When a vacancy of B next to a vacancy of N in BN (F-43m) (charge +2, spin 1, about C3v symmetry, nucleus: B with 4 N at 1.52 to 1.58 Å, 1.52 Å from the atom with the most spin, mean of 6 alike) is calculated with PBEsol on HSE06 geometries (remark: the sign means little, as η is near 1), the C_Q(¹¹B) is -0.58 MHz.